Computed values

t-KNbO₃(001) (space group P4mm) between VN(001) electrodes in short circuit (16 cation planes thick, ending in NbO2 below and KO above, rock-salt VN strained to fit the film, started as one domain, polarized away from the top interface, planes counted from the interface that the polarization points away from) was studied in r2SCAN+rVV10 (remark: not checked against measurements), where its density of states at the Fermi level in cation plane 1 equals 0.015 per eV per cation, its density of states at the Fermi level in cation plane 2 equals 0.35 per eV per cation, its density of states at the Fermi level in cation plane 3 equals 0.0043 per eV per cation, its density of states at the Fermi level in cation plane 4 equals 0.43 per eV per cation, its density of states at the Fermi level in cation plane 5 equals 0.0047 per eV per cation and its density of states at the Fermi level in cation plane 6 equals 0.27 per eV per cation.

a zero-bias MIM junction of FE HfO₂(001) (Pca2_1) with W(110) on both sides (8 cation planes thick, bcc W strained to fit the film, abrupt single-domain model, polarization counted from cubic fluorite, with 1/2 O added and 1/2 H added for each outermost cation at its top interface, polarized away from the top interface, planes counted from the interface that the polarization points away from) was studied in r2SCAN+rVV10 (remark: not checked against measurements), where its density of states at the Fermi level in cation plane 1 equals 0.033 per eV per cation, its density of states at the Fermi level in cation plane 2 equals 0.0020 per eV per cation, its density of states at the Fermi level in cation plane 3 equals 0.00012 per eV per cation, its density of states at the Fermi level in cation plane 4 equals 1.1e-05 per eV per cation, its density of states at the Fermi level in cation plane 5 equals 5.3e-05 per eV per cation and its density of states at the Fermi level in cation plane 6 equals 0.00063 per eV per cation.

a Pca2_1 Hf₀.₅Zr₀.₅O₂(001) ferroelectric capacitor with Si-terminated CoSi₂(001) electrodes under short-circuit boundary conditions (8 cation planes thick, ordered alloy, fluorite-type CoSi2 strained to fit the film, abrupt single-domain model, polarization counted from cubic fluorite, with 1/2 O added for each outermost cation at its top interface, polarized away from the top interface, planes counted from the interface that the polarization points away from) was studied in r2SCAN+rVV10 (remark: not checked against measurements; the electrode is strained by up to 5.1%), where its density of states at the Fermi level in cation plane 1 equals 0.031 per eV per cation, its density of states at the Fermi level in cation plane 2 equals 0.0016 per eV per cation, its density of states at the Fermi level in cation plane 3 equals 8.5e-05 per eV per cation, its density of states at the Fermi level in cation plane 4 equals 8.6e-06 per eV per cation, its density of states at the Fermi level in cation plane 5 equals 4.5e-05 per eV per cation and its density of states at the Fermi level in cation plane 6 equals 0.00061 per eV per cation.

Within r2SCAN+rVV10, a polar Pca2_1 Hf₀.₅Zr₀.₅O₂(001) slab between the Ti faces of two TiB₂(0001) electrodes shorted together (8 cation planes thick, ordered alloy, AlB2-type TiB2 strained to fit the film, abrupt single-domain model, polarization counted from cubic fluorite, polarized from bottom to top, with one O moved from the film's outermost layer into the electrode at the bottom interface, one per 79 Å², neutral cell, planes counted from the interface that the polarization points away from) (remark: not checked against measurements) is found to have a density of states at the Fermi level in cation plane 1 of 0.14 per eV per cation, a density of states at the Fermi level in cation plane 2 of 0.015 per eV per cation, a density of states at the Fermi level in cation plane 3 of 0.0017 per eV per cation, a density of states at the Fermi level in cation plane 4 of 0.0020 per eV per cation, a density of states at the Fermi level in cation plane 5 of 0.012 per eV per cation and a density of states at the Fermi level in cation plane 6 of 0.13 per eV per cation.

Within r2SCAN+rVV10, a zero-bias MIM junction of FE Hf₀.₅Zr₀.₅O₂(001) (Pca2_1) with W(110) on both sides (8 cation planes thick, ordered alloy, bcc W strained to fit the film, abrupt single-domain model, polarization counted from cubic fluorite, with Hf in place of all the outermost cations at its top interface, polarized toward the top interface, planes counted from the interface that the polarization points away from) (remark: not checked against measurements) is found to have a density of states at the Fermi level in cation plane 1 of 0.10 per eV per cation, a density of states at the Fermi level in cation plane 2 of 0.0053 per eV per cation, a density of states at the Fermi level in cation plane 3 of 0.00028 per eV per cation, a density of states at the Fermi level in cation plane 4 of 2.4e-05 per eV per cation, a density of states at the Fermi level in cation plane 5 of 5.4e-05 per eV per cation and a density of states at the Fermi level in cation plane 6 of 0.00066 per eV per cation.

the Pt(111)/Pca2_1-Hf₀.₅Zr₀.₅O₂(111)/Pt(111) junction in short circuit (6 cation planes thick, ordered alloy, fcc Pt strained to fit the film, abrupt single-domain model, polarization counted from cubic fluorite, polarized from bottom to top, with one O vacancy just above cation plane 1 from the bottom (by its place in the cubic fluorite), on a site that is threefold in the bulk, one per 45 Å², neutral cell, planes counted from the interface that the polarization points away from) was studied in r2SCAN+rVV10 (remark: not checked against measurements; an electrode reconstructed; the vacancy moved to another sort of site, and these values are for that one), where its density of states at the Fermi level in cation plane 1 equals 0.037 per eV per cation, its density of states at the Fermi level in cation plane 2 equals 0.0023 per eV per cation, its density of states at the Fermi level in cation plane 3 equals 0.00013 per eV per cation, its density of states at the Fermi level in cation plane 4 equals 0.00015 per eV per cation, its density of states at the Fermi level in cation plane 5 equals 0.0024 per eV per cation and its density of states at the Fermi level in cation plane 6 equals 0.042 per eV per cation.